First-principles data

Task: estimate the rVV10 result for InBi (space group P4/nmm).
Answer: DOS within ~0.4 eV of EF 0.406 states/eV per atom

Task: estimate the r2SCAN+D3(BJ)-ATM result for ScHf2ZrN4 (space group P2/m).
Answer: DOS within ~0.4 eV of EF 0.279 states/eV per atom

Q: What does r²SCAN give for a neutral O vacancy (next to 3 Ir) in MoIr3O8 (space group R-3) (24-atom cell)?
A: The DOS within ~0.4 eV of EF is 0.327 states/eV per atom.

Q: What does r²SCAN give for Mn substituting for Sc in YScPt2 (space group Fm-3m) (1 in 8)?
A: The DOS within ~0.4 eV of EF is 0.520 states/eV per atom, the spin polarization around the Fermi energy is -1.63 %, the M_tot per cell is 4.812 μ_B and the maximum atom-resolved spin moment is 4.566 μ_B.

Task: estimate the HSE result for Sc5Rh2Au (space group Fmmm).
Answer: DOS within ~0.4 eV of EF 0.627 states/eV per atom

Task: estimate the GGA-PBEsol result for the neutral C vacancy (next to 3 Nb and 3 Ti) in Ti3Nb2Al2C3 (space group R-3m) (cell size N_atoms = 40).
Answer: DOS within ~0.4 eV of EF 0.420 states/eV per atom

Q: What does HSE give for the neutral N interstitial in LaRh2PtB (space group P4/mmm) (cell size N_atoms = 30)?
A: The DOS within ~0.4 eV of EF is 0.173 states/eV per atom.

Task: estimate the HSE12 result for TaNbMo2S8 (space group Pmm2).
Answer: DOS within ~0.4 eV of EF 0.258 states/eV per atom

Q: What does r²SCAN give for vanadium incorporated on the Ti sublattice in Hf3TiAs4 (space group P3m1) (1 out of 4)?
A: The DOS within ~0.4 eV of EF is 0.379 states/eV per atom, the spin polarization around the Fermi energy is 2.22 %, the M_tot per cell is 0.972 μ_B and the maximum atom-resolved spin moment is 2.063 μ_B.

Task: estimate the GGA-PBEsol result for La incorporated on the Sr sublattice in Sr2Pt3NiAl4 (space group C222) (1 out of 6).
Answer: DOS within ~0.4 eV of EF 0.569 states/eV per atom

Q: What does N12 give for C substituting for N in Ti6N (space group P-31m) (1 in 4)?
A: The DOS within ~0.4 eV of EF is 1.107 states/eV per atom.

Task: estimate the HSE result for Ca2LaIr (space group Pnma).
Answer: DOS within ~0.4 eV of EF 0.632 states/eV per atom